Hf(NH)Br4* → HfBr4* + NH* on Hf/N-terminated HfN(100) was studied in rev-vdW-DF2 (remark: the saddle has no imaginary mode on a rigid slab; the barrier may be too low, as DFT didn't follow the whole path), where its Hf–N distance in the transition state, breaking bond equals 3.06 angstrom, its net adsorbate charge at the transition state from Bader analysis equals -1.71 e and its ZPE correction to the forward barrier equals -0.02 eV.